W4Mo3Cr (space group P4/mmm, tetragonal)
functional: DFT (r2SCAN)
hydrostatic bulk modulus: 292 GPa

HfZr2NiCu2In3 (space group Amm2, orthorhombic)
functional: DFT (r2SCAN)
states at the Fermi level per eV per atom of its element (Hf 5d): 0.70
states at the Fermi level per eV per atom of its element (Zr 4d): 0.86
states at the Fermi level per eV per atom of its element (Ni 3d): 0.22
states at the Fermi level per eV per atom of its element (Cu 3d): 0.15
states at the Fermi level per eV per atom of its element (In 5s): 0.008
states at the Fermi level per eV per atom of its element (In 5p): 0.17

C2H4N6O2 (space group C2/c, monoclinic)
functional: r²SCAN+rVV10
formation energy: 0.00 eV/atom

RbPaAs2 (space group R-3m)
functional: r²SCAN+rVV10
hole mass (in the ab plane): 1.2 m_e
hole mass (along c): 12 m_e

Ni3Pd12Cu (space group P4/mmm, tetragonal)
functional: DFT (r2SCAN)
magnetic moment: 0.41 μB/atom

AgIr4Te8 (space group F-43m, cubic)
functional: r²SCAN+rVV10
states at Fermi level with spin-orbit coupling: 0.50 per eV per atom

Hf2Te3 (space group P21/m, monoclinic)
functional: r²SCAN+rVV10
reflectance (450 nm): 37 %
reflectance (550 nm): 34 %
reflectance (633 nm): 34 %
reflectance (650 nm): 34 %

Ti6PdIn (space group Pm-3, cubic)
functional: DFT (r2SCAN)
elastic constant (C11): 205 GPa
elastic constant (C12): 75.7 GPa
elastic constant (C44): 49.5 GPa

CoFeCl4 (space group P-42c, tetragonal)
functional: r²SCAN+U+rVV10
energy above hull: 84 meV/atom
density: 2.89 g/cm³

Li2YSc3S6 (space group C2/m, monoclinic)
functional: hybrid DFT (HSE06)
calculated band gap: 0.00 eV

CsK2MnBr5 (space group I4/mcm, tetragonal)
functional: r²SCAN+U+rVV10 shifted to the HSE06 gap
onset of direct absorption at 1 per μm: 5.00 eV
calculated onset above band gap: 0.18 eV
onset of direct absorption at 10 per μm: 5.25 eV
direct absorption at 589 nm: 0.00 per μm
efficiency of an ideal solar cell 0.5 μm thick by direct absorption: 0.0 %

KMgVO4 (space group R-3, rhombohedral)
functional: r²SCAN shifted to the HSE06 gap
onset of direct absorption at 1 per μm: 5.46 eV
calculated onset above band gap: 0.02 eV
onset of direct absorption at 10 per μm: 5.47 eV
direct absorption at 589 nm: 0.00 per μm
efficiency of an ideal solar cell 0.5 μm thick by direct absorption: 0.0 %